Computed values

[rev-vdW-DF2] reaction Ni(iPr-amd)2* → Ni(iPr-amd)* + iPr-amd* on Ni/Si-terminated NiSi(111) precovered with 3.9 Cl per nm², 1.54 nm² cell, iPr-amd: N,N'-diisopropylacetamidinate (remark: the saddle has no imaginary mode on a rigid slab; the layer rearranges into a higher form than its reference, and a lower one may exist; the search may have missed a lower arrangement of the layer): nickel-nitrogen distance in the activated complex (bond being broken) = 2.13 Å, Q_ads^TS (Bader, net) = -1.27 e, zero-point vibrational energy correction to the forward reaction barrier = 0.03 eV